Formula	Symmetry	System	Theory	Average Cl–In bond length over 2 bonds to the defect Cl [angstrom]
bixbyite In2O3	Ia-3	Cl on O's site, charge +1, C1 symmetry	HSE06 at r²SCAN's lattice	2.444